Calculated properties

Mg2NiAs2 in P63/mmc; DFT-HSE06; calculated band gap: 0.00 eV